* hexagonal Si2 W1 (P6/mmm): DFT (PBE) DOS within ~0.2 eV of E_F 0.435 states/eV per atom, Fermi-surface average of v_F 7.833 10⁵ m/s, ΔE relative to P6222 610.5 meV per atom
* tetragonal Ge1 Mn1 O2 (P4mm): LDA+U DOS within ~0.2 eV of E_F 0.247 states/eV per atom, Fermi-surface average of v_F 4.149 10⁵ m/s, spin polarization around the Fermi energy -40.15 %, largest on-site spin moment 4.146 μ_B